transition-state theory on r2SCAN+rVV10 gives the reaction O-H* + MoO2Cl2 → O-MoO2Cl* + HCl at a full inhibitor layer of butyltrihydroxysilane (bound by Si(nBu)(OH)3 + H* → SiC4H11O2* + H2O; 2.8 per nm²) on amorphous SiO2 with 4.1 OH per nm² (1.45 nm² cell, gas at 10 Pa) (remark: not checked against measurements; an unconfirmed saddle; one patch of a glass that a learned potential made; the separated products may be too high; the slab has a lower form; with estimated vibrations) a log10 of the net rate per site in s⁻¹, ignoring competing reactions (250 °C) of -3.2, a log10 of the net rate per site in s⁻¹, ignoring competing reactions (400 °C) of -2.7 and a log10 of the net rate per site in s⁻¹, ignoring competing reactions (550 °C) of -2.4.
DD-PBE0 gives interstitial F in amorphous InGaZnO4 (at a site where it rests at charge -1 as a fluoride ion, with F bonded to Zn at 2.03 Å, Zn at 2.06 Å, In at 2.23 Å, Fermi level at the conduction band minimum, against ½F2) (remark: a learned potential made the glass; not checked against measurements; one site in one model) a formation energy (charge -1) of -4.01 eV.